Simulation summary

oxygen vacancy near the a-Al2O3/a-InGaZnO4 interface, interface 2, depth 1.4 Å into a-Al2O3, 3 aluminum neighbors by TASK (remark: one site in one model; a metastable level in HSE06; the same calculation in HSE06 missed its lab check) => +1/0 CTL referenced to the VBM of amorphous InGaZnO4 1.70 eV
missing O atom with Se added, near the boundary of amorphous SiO2 on amorphous InGaZnO4 (model 2), within non-crystalline InGaZnO4, 1.2 Å from interface no. 1 by HISS (remark: one site in one model; a metastable level in HSE06; the glass itself may hold the carrier; includes a wider rearrangement of the stack; its depth differs with its charge; the same calculation in HSE06 missed its lab check) => +2/+1 CTL referenced to the VBM of amorphous InGaZnO4 2.61 eV